Simulation summary

GdCo₂Ni₂B(111) slab (No. 35)
functional: RPBE
adsorption energy of whole N2 in RPBE: -0.61 eV